PBE gives YScTa₂O₈ (P2, No. 3) (under biaxial strain of -1.6% in the (001) plane) a calculated band gap of 4.3 eV.